Computed values

Within HSE, a N-for-O substitution adjacent to a Hf-for-Ge substitution in α-quartz germanium dioxide (space group P3₁21, trigonal) (charge +1, spin 1, about C1 symmetry, nucleus: Ge with 3 O at 1.73 Å and 1 N at 1.90 Å, 1.9 Å from the atom with the most spin) is found to have a ⁷³Ge quadrupolar coupling constant of -20.4 MHz, a η_EFG of 0.73, a Voronoi spin population of the atom of 0.000 electrons, a net s-electron spin within the atom's projector augmented-wave sphere of -0.010 electrons, a spin-up minus spin-down p occupation in the atom's PAW sphere of -0.019 electrons and a d-orbital spin population in the atom's PAW sphere of 0.012 electrons.
Within DD-PBE0 on HSE06 geometries, the Al vacancy adjacent to a Ge-for-Al substitution in wurtzite aluminum nitride (charge 0, spin 1, about C1 symmetry, nucleus: Ge with 4 N at 1.79 to 1.90 Å, part of the defect, 3.75 Å from the atom with the most spin) is found to have a ⁷³Ge quadrupolar coupling constant of 35.7 MHz and a Voronoi spin population of the atom of 0.000 electrons.
A Ti-for-Ga substitution adjacent to a Ge-for-Ga substitution in β-gallium oxide (space group C2/m, monoclinic) (charge +1, spin 1/2, on the Ga site with 4 O at a mean 1.84 Å and the Ga site with 6 O at a mean 2.00 Å, about C1 symmetry, nucleus: Ge with 4 O at 1.75 to 1.77 Å, part of the defect, 3.34 Å from the atom with the most spin) was studied in DD-PBE0 on HSE06 geometries, where its ⁷³Ge quadrupolar coupling constant equals 20.4 MHz and its Voronoi spin population of the atom equals 0.003 electrons.
Mg at a substitutional site adjacent to Ge at a substitutional site in diamond (carbon) (charge -1, spin 1/2, about Cs symmetry, nucleus: Ge with 4 C at 1.86 to 2.01 Å and 1 Mg at 2.25 Å, part of the defect, 2.01 Å from the atom with the most spin) was studied in r²SCAN on HSE06 geometries, where its ⁷³Ge quadrupolar coupling constant equals -36.5 MHz and its Voronoi spin population of the atom equals 0.012 electrons.
A Mn-for-Ga substitution adjacent to a Ge-for-Ga substitution in α-gallium nitride (charge +1, spin 2, about C1 symmetry, nucleus: Ge with 4 N at 1.85 to 1.89 Å, part of the defect, 3.24 Å from the atom with the most spin) was studied in HSE, where its ⁷³Ge quadrupolar coupling constant equals 9.89 MHz, its η_EFG equals 0.71, its Voronoi spin population of the atom equals 0.009 electrons, its net s-electron spin within the atom's projector augmented-wave sphere equals 0.002 electrons, its spin-up minus spin-down p occupation in the atom's PAW sphere equals 0.003 electrons and its d-orbital spin population in the atom's PAW sphere equals 0.002 electrons.
Within DD-PBE0 on HSE06 geometries, a Ge-for-Al substitution adjacent to a Ca-for-Al substitution in sapphire (alumina) (charge -1, spin 1/2, about C3 symmetry, nucleus: Ge with 6 O at 2.02 to 2.05 Å, part of the defect and with the most spin) (remark: this charge is never the stable one) is found to have a ⁷³Ge quadrupolar coupling constant of 5.71 MHz and a Voronoi spin population of the atom of 0.408 electrons.
A Ge-for-Y substitution adjacent to a Ge-for-Y substitution in cubic yttrium oxide (space group Ia-3, cubic) (charge -1, spin 1/2, on the Y site with 6 O at a mean 2.28 Å and the Y site with 6 O at a mean 2.28 Å, about C1 symmetry, nucleus: Ge with 3 O at 1.78 to 1.87 Å, part of the defect and with the most spin) was studied in PBEsol on HSE06 geometries (remark: this charge is never the stable one), where its ⁷³Ge quadrupolar coupling constant equals 27.6 MHz and its Voronoi spin population of the atom equals 0.451 electrons.
Within PBEsol on HSE06 geometries, a Ta-for-Zr substitution adjacent to a Ge-for-Zr substitution in monoclinic zirconia (charge 0, spin 1/2, about C1 symmetry, nucleus: Ge with 3 O at 1.84 to 1.86 Å, part of the defect and with the most spin) (remark: this charge is never the stable one) is found to have a ⁷³Ge quadrupolar coupling constant of 23.5 MHz and a Voronoi spin population of the atom of 0.424 electrons.